Computed values

[PBEsol] lanthanum arsenate (LaAsO4) in I4_1/amd, no. 141, using the LaVO4 cell parameters (remark: doubtful): hole mass (harmonic mean over directions) = 1.744 m_e
[TASK] Ge6SnSe8 in R-3 (remark: doubtful): hole mass (harmonic mean over directions) = 1.838 m_e
[PBEsol] beryllium mercury zinc sulfide Be3Hg2Zn3S8 in P3m1, no. 156: hole mass (harmonic mean over directions) = 0.697 m_e
[r²SCAN] silver hafnium selenide Ag2HfSe3 in C2/m, no. 12, under an applied pressure of 2 GPa: hole mass (harmonic mean over directions) = 0.772 m_e
[PBEsol] ordered Ga1.5Al0.5O3 in Cmc2_1, no. 36 (remark: doubtful): hole mass (harmonic mean over directions) = 1.376 m_e
[GLLB-SC] α-cristobalite silicon dioxide: hole mass (harmonic mean over directions) = 2.307 m_e
[PBEsol] MgCdZnHgTe4 in Pmm2: hole mass (harmonic mean over directions) = 0.171 m_e
[LAK] SrLa2TiO6 in R-3, on the lattice of SrLa2SnO6: hole mass (harmonic mean over directions) = 1.703 m_e
[r²SCAN+D4] C7H7FN2S in P-1, at 2 GPa: hole mass (harmonic mean over directions) = 3.126 m_e
[r²SCAN] LaPS in Pnma, +3% uniaxial strain along [100]: hole mass (harmonic mean over directions) = 2.568 m_e, energy relative to the unstrained cell = 7.454 meV/atom, uniaxial stress, positive in tension = 3.320 GPa
[rVV10] C6H8O4 in P-1: hole mass (harmonic mean over directions) = 3.816 m_e
[rev-vdW-DF2] ICl3 in P-1, at 0.5 GPa: hole mass (harmonic mean over directions) = 2.053 m_e
[LDA] lead metastannate (PbSnO3) in P4mm, no. 99 (remark: doubtful): hole mass (harmonic mean over directions) = 1.605 m_e
[vdW-DF3-opt2] Ag3NbSeTe3 in R3m, no. 160: hole mass (harmonic mean over directions) = 0.401 m_e
[r²SCAN] carbon dioxide (CO2) in Pnma, no. 62, under an applied pressure of 1.5 GPa: hole mass (harmonic mean over directions) = 3.605 m_e
[r²SCAN] C12H36Cl12O6S6Tc3 in P-1, no. 2 (remark: doubtful): hole mass (harmonic mean over directions) = 5.371 m_e